When one adsorbed Ta atom on an Co(0001) substrate is calculated with RPBE, the shortest distance to an Co atom at the most stable adsorption site is 2.27 angstrom, the adatom height at the lowest-energy site, relative to the outermost atom of the clean surface is 1.71 angstrom, the QTAIM (Bader) charge at the minimum-energy site is 0.68 e, the magnitude of the adatom's Hirshfeld magnetic moment (spin only) at the lowest-energy site is 0.76 μ_B and the ΔE_hcp-fcc is -0.258 eV.